Computed values

r²SCAN predicts that rhodium on a lattice site (Rh_Si) in Si-I (charge state -1) (remark: rough, as its electronic state depends on the k-points; its structure depends on the supercell's size) has a distance of the rhodium atom from its nominal lattice position of 0.26 Å.